We ran transition-state theory on HSE06-D3(BJ)//r2SCAN+rVV10 on the reaction O-[C3H9Si]* + Ru(EtCp)2 → O-Ru(EtCp)* + [C3H9Si]EtCp (Ru(EtCp)2 = bis(ethylcyclopentadienyl)ruthenium) at a full inhibitor layer of (dimethylamino)trimethylsilane (bound by SiMe3(NMe2) + H* → SiC3H9* + C2H7N; 2.8 per nm²) on wz-CoO(0001) with 5.7 bridging OH nm⁻², as a model of the native oxide on cobalt (10 Pa gas pressure, 1.40 nm² cell) (remark: not checked against measurements; from a constrained structure, not a true saddle; the final products' energy is unknown; with estimated vibrations) and found that its log10 of the net rate per site in s⁻¹ at 150 °C, ignoring competing reactions is -72.8, its log10 of the net rate per site in s⁻¹ at 250 °C, ignoring competing reactions is -59.1 and its log10 of the net rate per site in s⁻¹ at 350 °C, ignoring competing reactions is -49.8. We ran transition-state theory on r2SCAN+rVV10 on the reaction Mo(MeCp)(CO)2(NO) → O* + C8H7MoNO2* (Mo(MeCp)(CO)2(NO) = dicarbonyl(methylcyclopentadienyl)(nitrosyl)molybdenum) at a full inhibitor layer of aniline (bound by aniline → C6H6N* + ½ H2; 4.5 per nm²), less one molecule per cell, on pristine (100) surface of TiN (10 Pa gas pressure, 1.78 nm² cell) (remark: not checked against measurements; from a constrained structure, not a true saddle; its electronic state is in doubt; other bonds change too; the top may be a constrained point on the way into the layer; with estimated vibrations) and found that its log10 of the net rate per site in s⁻¹ at 150 °C, ignoring competing reactions is -1.3, its log10 of the net rate per site in s⁻¹ at 250 °C, ignoring competing reactions is -1.4 and its log10 of the net rate per site in s⁻¹ at 350 °C, ignoring competing reactions is -1.5. When trichloro(cyclopentadienyl)hafnium adsorbed on a full inhibitor layer of butanethiol (bound by BuSH + OH* → C4H9S* + H2O; 3.3 per nm²), less one molecule per cell, on amorphous HfO₂ surface with an OH density of 6.7 nm⁻² (surface cell area 1.19 nm²) is calculated with HSE06-D3(BJ)//r2SCAN+rVV10 (remark: not checked against measurements; one patch of a glass that a learned potential made), the energy change on adsorption of the intact molecule (negative if bound) is -1.67 eV. When the reaction Si-H* + Hf(NEtMe)4 → Si-NEtMe* + HfH(NEtMe)3 (Hf(NEtMe)4 = tetrakis(ethylmethylamido)hafnium) on α-cristobalite SiO2(101) with 4.9 Si-H per nm² (1.63 nm² cell, gas at 10 Pa) is calculated with transition-state theory on rev-vdW-DF2//r2SCAN+rVV10 (remark: this method missed its lab check on sticking probabilities; an unconfirmed saddle; with estimated vibrations), the activation energy for reaction out of the adsorbed state from the Arrhenius equation at 250 °C is 0.65 eV, the log10 of the rate constant from the adsorbed state in s⁻¹ at 250 °C is 2.4, the lg(k_rev/s⁻¹), T = 250 °C is 11.2 and the decadic logarithm of the reaction probability per incident molecule at 250 °C is -11.5.